Calculated properties

Calculations on SnHfO4 in Cmmm with TM yield a calculated smallest direct gap of 2.488 eV.